DFT results

We ran HSE on mercury on the aluminum site in alpha-alumina (R-3c) (lowest-energy structure taken separately for each charge) (remark: not checked against measurements) and found that its relaxation volume (charge 0) is 12.7 Å³. When originally adsorbate-free amorphous HfO2 following an uptake of 7.5 HCl per nm² (simulation cell with a 1.20 nm² cross-section parallel to the surface) is calculated with r²SCAN+rVV10 (remark: a rebuilt layer, which a real surface needn't reach; one patch of a glass that a learned potential made), the mean Bader charge before the modification (lifted surface O bonded to 2 H of the added atoms) is -1.26 e and the mean Bader charge after the modification (lifted surface O bonded to 2 H of the added atoms) is -1.17 e. When interstitial Cl in amorphous In-Zn oxide (In:Zn = 1:1) (at a site where it rests at charge -1 as a chloride ion, with Cl bonded to Zn at 2.51 Å, In at 2.58 Å, Zn at 2.70 Å, In at 2.80 Å, In at 2.89 Å, Fermi level at the conduction band minimum, against ½Cl2) is calculated with HSE06 (relaxed in HSE06) (remark: a learned potential made the glass; not checked against measurements; one site in one model), the formation energy (charge -1) is -0.64 eV. When the reaction SiH3(NiPr2) → SiH2(NiPr2)* + H* (SiH3(NiPr2) = (diisopropylamino)silane) at a full inhibitor layer of butanethiol (bound by BuSH → C4H9* + S* + ½ H2; 2.7 per nm²), less one molecule per cell, on clean (110) facet of W (1.48 nm² supercell, gas pressure 10 Pa) is calculated with transition-state theory on optB88-vdW//r²SCAN+rVV10 (remark: not checked against measurements; from a constrained structure, not a true saddle; with estimated vibrations), the log10 of the rate constant of the reaction from the adsorbed state in s⁻¹ (250 °C) is 11.9. We ran GGA-PBEsol on W migration by the vacancy mechanism in Rh (Fm-3m) (path: the lowest for long-range travel, on Rh's site, paired with a vacancy of Rh) (remark: a rival form or path lies close; this method missed its lab check) and found that its migration volume (positive if pressure raises the barrier) is 1.9 Å³, its slope of the migration barrier with tensile biaxial strain in the (111) plane (minimum over orientations) is -60 meV/%, its slope of the migration barrier with tensile biaxial strain in the (111) plane (maximum over orientations) is -45 meV/%, its slope of the migration barrier with tensile strain under uniaxial stress along [100] (minimum over orientations) is -123 meV/% and its slope of the migration barrier with tensile strain under uniaxial stress along [100] (maximum over orientations) is 41 meV/%. We ran transition-state theory on r²SCAN+rVV10 on the reaction RuO4 → RuO3* + O* on Cu native-oxide surrogate, Cu2O(100) with 5.6 bridging OH per square nanometer (1.43 nm² supercell, gas pressure 10 Pa) (remark: this method missed its lab check on sticking probabilities; a lower path may exist; a spin crossing wasn't calculated; a structure isn't fully relaxed; an electron probably moves on adsorption; its electronic state is in doubt; with estimated vibrations) and found that its log10 of the prefactor of the reaction from the adsorbed state in s⁻¹ (250 °C) is 12.0 and its log10 of the rate constant of the reaction from the adsorbed state in s⁻¹ (250 °C) is 2.1. We ran r²SCAN+rVV10 on the band of the C-C stretch of CH bonded to two C (mixed with the bend of CH bonded to two C; the 2nd highest in wavenumber of 4 such; one mode per cell) at the reacting site after the step O-H* + SiPh(OMe)3 → O-SiPh(OMe)2* + MeOH on SiO2 (amorphous, surface OH: 4.1 nm⁻²) (cell covering 1.5 square nanometres) (remark: one small patch, and a learned potential made the glass; the product may have lower forms) and found that its mean length of the stretching bonds is 1.394 Å, its Cartesian force constant between the bond's two atoms (along the bond) is 31.9 eV/Å² and its share of the named motion in the band is 66 %. We ran LAK on r²SCAN geometries on bulk SiGe (F-43m) in which 0.926% of the germanium sites are occupied by bismuth (impurity density 2.2×10²⁰ cm⁻³) (ordered alloy, periodically repeated neutral dopants, lattice constants fixed at the undoped r2SCAN values, no SOC) (remark: not checked against measurements) and found that its Fermi level above the conduction band edge (undoped host with as many electrons in jellium) is 0.103 eV. When the gas-phase reaction CFCOH → CFCO + H is calculated with a collision-limit estimate on CCSD(T)//PBE0-D3(BJ) with Lindemann falloff (remark: not checked against measurements), the log10 of an upper bound on the rate constant in s⁻¹ (300 °C, in 100 Pa of N2) is -11.5. We ran r²SCAN-D4/SMD//B3LYP-D4 with 12 explicit outer waters on [TiF(OH)(H2O)4]²⁺(aq) ⇌ [TiOF(H2O)4]⁺(aq) + H⁺(aq) (remark: the same calculation in ωB97M-V/SMD missed its lab check; the method's mean absolute error on like measurements is 2.6 log units; a structure keeps a stray imaginary mode) and found that its pKa at 25 °C is 0.4. When ZnMe2 adsorbed on bare Co(0001) (1.19 intact molecules per nm²) is calculated with r²SCAN+rVV10 (remark: this method missed its lab check; at best metastable, as a reacted form is lower in r2SCAN+rVV10), the adsorption energy (negative if bound) is -1.07 eV. We ran ωB97M-V//ωB97X-D3(BJ) on the gas-phase dissociative ionization e⁻ + In(OMe)3 → In(OMe)2⁺ + OCH3 + 2 e⁻ (remark: not checked against measurements) and found that its thermochemical threshold energy at 0 K is 10.22 eV. We ran optB88-vdW//rev-vdW-DF2 on AlH2(N(CH3)3) adsorbed on Al-terminated Al3Ti(110) (remark: the same calculation in rev-vdW-DF2 missed its lab check) and found that its formation energy (against Al(s), CH4(g), NH3(g) and H2(g)) is 1.02 eV. When the elementary step CH2CHCHCH2* + O* → CH2CHCCH2* + OH* on Ir(111) is calculated with RPBE//rev-vdW-DF2 (remark: a lower path, on which other bonds change too, may exist), the activation barrier from the separately adsorbed reactants is 1.65 eV. We ran a collision-limit estimate on ωB97M-V//PBE0-D3(BJ) with Lindemann falloff on the gas-phase reaction (CH3)2NNH2 → CH3NNH2 + CH3 (remark: not checked against measurements) and found that its log10 of an upper bound on the rate constant in s⁻¹ (300 °C, in 100 Pa of N2) is -5.5. When an O atom (bonded to 2 In, 1 Ga and 1 Zn; 2.99 Å from the defect) at an O vacancy holding one H (charge -1; as H on metal; the missing O was bonded to 1 In, 1 Ga and 1 Zn; nearest metals Ga at 1.8 Å, Zn at 1.9 Å, In at 2.6 Å, Ga at 2.8 Å and Ga at 3.4 Å) in reduced-density amorphous InGaZnO4 (ρ = 5.53 g cm⁻³) is calculated with r²SCAN (remark: not checked against measurements; a learned potential made the glass; metals trap two of the electrons, and in HSE06 such forms are almost never as stable as charge +1; without the cell's charged background, about 0.2 eV higher per unit of positive charge; with the core hole its sign may differ), the initial-state O 1s binding-energy shift (relative to its element's mean in the defect-free film) is 0.40 eV and the initial-state O 1s binding-energy shift (relative to the same atom without the defect) is 0.12 eV.